Calculated properties

r2SCAN+rVV10//rev-vdW-DF2 predicts that the reaction 3 MoO2Cl2(g) + 4 CO(g) → Mo(s) + 2 MoOCl3(g) + 4 CO2(g) (remark: this method missed its lab check, putting depositions too far uphill) has a reaction energy without zero-point or thermal corrections of -2.97 eV, a ΔG at 200 °C with each gas at 1 bar of -1.87 eV, a ΔG at 300 °C with each gas at 1 bar of -1.69 eV and a ΔG at 400 °C with each gas at 1 bar of -1.52 eV.
r2SCAN + a Boltzmann size-effect model predicts that Pd₂Si (space group P6̄2m) ((101̄0) single crystal, in-plane transport perpendicular to [0001], fully diffuse surface scattering (p = 0)) (remark: not checked against measurements; its bulk resistivity comes from a calculation that missed its lab check; the phonons aren't converged) has a 295 K resistivity of a square nanowire, 5 nm × 5 nm cross-section of 71.3 uOhm cm, a 295 K resistivity of a square nanowire, 10 nm × 10 nm cross-section of 47.6 uOhm cm and a 295 K resistivity of a square nanowire, 20 nm × 20 nm cross-section of 35.6 uOhm cm.
HSE06 (partly with r2SCAN force constants) + T-matrix and Boltzmann transport predicts that an Au atom occupying a Mg lattice site in MgO (space group Fm3̄m) (+1 charge state with 2 unpaired e⁻, excluding scattering by free carriers) (remark: the same calculation in r2SCAN missed its lab check on dopants that give free carriers; the defect's scattering is probably a little low; leaves out scattering by the defect's spin or reorientation) has a n_defect for a 10% reduction in κL at 300 K of 1.7e+19 per cm³ and a n_defect for a 50% reduction in κL at 300 K of 2.7e+20 per cm³.
r2SCAN+rVV10 predicts that wurtzite AlN with Lu on 8.33% of the cation sites ((0001) film at 0% biaxial strain, one quasi-random Al44Lu4N48 cell) has a mass density ρ of 4.097 g/cc, an effective frequency of polar phonons polarised perpendicular to c of 651 cm^-1 and an effective polar phonon frequency parallel to c of 582 cm^-1.
r2SCAN+rVV10 gives a surface O atom (bonded to 3 Ti; accepting an H bond from N; 0.1 Å below the adsorbate-free surface's top heavy atom) beside reacted BuNH2 (turned into C4H12N (with H from the slab, with no bond to the surface)) on TiN(111), with a full layer of O in the places of the next N, and H on one O in three (coverage 1.08 per nm²) (remark: an idealized termination; other products may be lower) a minimum bond distance r_min(O–Ti) of 2.00 Å, a longest O–Ti bond length of 2.04 Å and a hydrogen-bond distance to the H of the donor N–H group of 1.52 Å.
r2SCAN + Landauer transport gives C interstitial at the 53° asymmetric GB (12 -10 -2 3)/(-4 -6 10 13) in hcp Ru (stability rank 77 (of 123 sites, from the most stable down) by ML interatomic potential, 0.77 solute atoms per nm² of area) (remark: this method missed its lab check on pure metals' clean boundaries) a solute-induced increase in specific grain boundary resistance of 0.039 fΩ m², a Sharvin-corrected specific resistance of 0.826 fΩ m², a R̄ (incident from the (12 -10 -2 3) grain) of 53.2 %, a R̄ (incident from the (-4 -6 10 13) grain) of 60.2 % and an areal Landauer conductance of 0.6866 ×10¹⁵ S/m².
HSE06 (relaxed in HSE06) gives N_O in amorphous In-Ga-Zn-O (In:Ga:Zn = 2:1:1) (O site with d(O–Ga) = 1.87 Å and d(O–In) = 2.10, 2.25 Å in the defect-free cell, εF at CBM, μ = ½E(N₂) and ½E(O₂)) (remark: a learned potential made the glass; not checked against measurements, and a related check on crystals missed; one site in one model) an E_f (q = +1) of 5.01 eV, an E_f (q = 0) of 4.50 eV and an E_f (q = -1) of 3.78 eV.
r2SCAN gives a C atom occupying an O lattice site in beta-Ga₂O₃ (space group C2/m) (charge +4, at a 4-fold site of Ga and a 3-fold site of O, C1 symmetry, local vibrational mode: the highest of 3 found about its light atoms) (remark: further local modes may be missing) a KE(defect C)/KE(mode) of 0.73, a fractional contribution to the kinetic energy of the mode from one oxygen atom located 1.28 Å from the defect carbon of 0.18 and a fractional contribution to the kinetic energy of the mode from one oxygen atom located 1.29 Å from the defect carbon of 0.08.
r2SCAN+rVV10 gives the band of the Ge-P stretch of PH2 bonded to Ge (mixed with the motion of the slab's own bonds; one mode per cell) at the reacting site after the step PH3(g) → PH2* + H* (at two bonded surface atoms (bare Ge and bare Ge)) on Ge(110) slab with H atoms on the remaining surface sites (in-plane cell area of 1.4 nm²) (remark: the product may have lower forms) a d_avg of the bonds involved in the stretching mode of 2.344 Å and a bond-parallel Cartesian force constant k∥ between the two bonded atoms of 8.1 eV/Å².
r2SCAN gives P solute at the fcc Ir Σ5 (001) twist boundary (substitutional solute on the Ir site, 2.71 atoms nm⁻²) (remark: the solute changed the boundary's structure) a minimum P-Ir internuclear distance of 2.22 Å, a P solute Bader net charge of 0.31 e and an additional expansion perpendicular to the boundary plane vs. the clean boundary of -0.04 Å.
CCSD(T)//ωB97X-D3(BJ) gives the gas-phase dissociative ionization e⁻ + Zn(tBu) → Zn + tBu⁺ + 2 e⁻ (remark: not checked against measurements) a thermodynamic energy threshold E_thr at 0 K of 7.24 eV.
rev-vdW-DF2 predicts that AlH2(EtCp) adsorbed on Al-terminated RuAl(100) has a d_min(Al–Ru), adsorbate Al to surface Ru of 2.53 Å, a shortest adsorbate-surface Al-Al bond length of 2.56 Å, a d_min(H–Al), adsorbate H to surface Al of 1.78 Å, a longest intra-adsorbate C-C bond length of 1.53 Å, an Al-C bond length of the adsorbed species of 2.05 Å and an Al-H bond length of the adsorbed species of 1.75 Å.
PBEsol on HSE06 geometries predicts that a substitutional Au impurity complexed with a substitutional C impurity in diamond cubic Si (charge -1, spin 1, about C3v symmetry, nucleus: Si with 4 Si at 2.35 to 2.37 Å, 3.82 Å from the atom with the most spin, mean of 6 alike) has a spin-up minus spin-down electron count in the atom's Voronoi cell of 0.044 electrons.
CCSD(T)//ωB97X-D3(BJ) predicts that the gas-phase dissociative ionization e⁻ + Sc(OH)3 → Sc(OH)2 + OH⁺ + 2 e⁻ (remark: not checked against measurements) has a thermodynamic energy threshold E_thr at 0 K of 18.48 eV.
r2SCAN with HSE06 band edges predicts that an interstitial As atom in ZnInGaO₄ (space group R3m) (remark: a lower state may be missing; such peaks were too low in GaN) has a vertical emission energy for radiative hole capture by the +1 state of 1.28 eV.
rev-vdW-DF2 predicts that Mo(NH₃)F* → MoF* + NH₃* on the Mo/N-terminated β-Mo₂N(001) surface has a stretched Mo-N bond length in the TS geometry (bond breaking) of 2.46 Å, an imaginary frequency of the transition state (magnitude, rigid slab) of 112 cm^-1, a q_Bader(ads) at the TS of 0.05 e and a ΔE_ZPE‡ for the forward reaction of -0.02 eV.
DD-PBE0 gives N_O in amorphous In-Ga-Zn-O (In:Ga:Zn = 4:1:1) (O site, d(O–In) = 2.14, 2.18, 2.24, 2.40 Å in the pristine structure) (remark: a learned potential made the glass; not checked against measurements, and a related check on crystals missed; a single hole may be bound too weakly; one site in one model) an effective correlation energy U of 0.03 eV.
HISS gives an extra F atom at the dangling bond of a Si atom bound to three C atoms in the vicinity of the Al₂O₃/4H-SiC(0001) interface (distance from interface 1 0.9 Å, within 4H-SiC, (0001) Si-face in contact with Al₂O₃) (remark: one site in one model; the site was built around H, so may be tight; a lower structure may be missing; not checked against measurements) a ΔE_pass (molecular F₂ reference, EF at 4H-SiC midgap, negative if exothermic) of -5.91 eV and a passivation reaction energy (negative if exothermic) from HF, releasing 1/2 H2 (Fermi level at mid-gap of 4H-SiC) of -2.87 eV.
PBEsol predicts that perovskite BaTiO₃ with 2 substitutional Ta_Ti and 1 V_Ba in 8 formula units (energetically preferred among the configurations studied, no residual stress, space group No. 8 (Cm), a ≤ b ≤ c (pseudocubic), monodomain at 0 K with strain held fixed) (remark: the same calculation in r2SCAN+rVV10 missed its lab check; the cell is polar, so this may be a frozen ferroelectric's response) has a differential permittivity along b averaged over fields from −1 to +1 MV/cm of 101, an induced polarization along b at 1 MV/cm (stiffer sense) of 6.60 μC/cm2, a Wst (1 MV/cm, E ∥ b, stiffer sense) of 2.93 J/cm³, a P(1 MV/cm) − P(0) along the softer sense of b of 11.04 μC/cm2 and an ESD at 1 MV/cm along b (softer bias polarity) of 5.55 J/cm³.
r2SCAN gives a freestanding 0.68-nm-thick (100)-oriented thin film of Mo₃Al (space group Pm3̄n) (5-layer slab, Al/Mo-terminated on both sides, transport along the lower-conductivity in-plane <100> direction at 300 K, projected onto atomic spheres) (remark: magnetic here, unlike the bulk, perhaps spuriously; functionals differ widely on its moments) a proportion of the total ballistic conductance G_bal on the Al and Mo atoms of plane 1 from the top of 28.7 %, a G_layer/G_total (ballistic, layer 2 from the top, Mo) of 13.6 % and a proportion of the total ballistic conductance G_bal on the Al and Mo atoms of plane 3 from the top of 15.5 %.
CCSD(T)//ωB97X-D3(BJ) predicts that the removal of one fluorine atom from an isolated GeF(OH) molecule to leave Ge(OH) (remark: not checked against measurements) has a dissociation energy at 0 K of 5.68 eV.
r2SCAN+rVV10 gives a wurtzite-phase Al₀.₆₇Sc₀.₃₃N(0001) layer between two platinum (111) contacts held at the same potential (16 cation layers, cation-ordered alloy with the minority species in zigzag chains, face-centered cubic Pt strained into lattice match with the film, sharp-interface monodomain model, layers indexed from the interface at the tail of P) (remark: not checked against measurements) a polar cation–anion off-centring along the film normal in cation layer 13 of 0.51 Å, a polar cation–anion off-centring along the film normal in cation layer 14 of 0.51 Å, a polar cation–anion off-centring along the film normal in cation layer 15 of 0.51 Å and a polar cation–anion off-centring along the film normal in cation layer 16 of 0.56 Å.
r2SCAN ΔSCF on r2SCAN+rVV10 geometries predicts that a C atom (bonded to 2 H, C and N; one of 2 alike) of intact adsorbed SiMe3(NEt2) on dried amorphous SiO2, with strained, exposed Si and 1.4 free OH per nm² (coverage 0.69 per nm²) (remark: its lab check passed, but had no case like this; one small patch, and a learned potential made the glass; the surface is metastable, as it has a lower form) has a C 1s binding energy (referenced to the vacuum level of the adsorbate-free surface, calibrated to one measured line) of 291.82 eV.
transition-state theory with Eckart tunneling on ωB97M-V//ωB97X-D3(BJ) gives the gas-phase reaction HF + SiCl(OSiH3)3 → HCl + SiF(OSiH3)3 (second reactant: a molecular model of a chloride; surface modeled: silica) (remark: not checked against measurements) a log10 of the bimolecular rate constant in cm³/(molecule·s) at 100 °C (high-pressure limit) of -29.9, a log10 of the bimolecular rate constant in cm³/(molecule·s) at 200 °C (high-pressure limit) of -26.6, a log10 of the bimolecular rate constant in cm³/(molecule·s) at 300 °C (high-pressure limit) of -24.3 and a log10 of the bimolecular rate constant in cm³/(molecule·s) at 400 °C (high-pressure limit) of -22.7.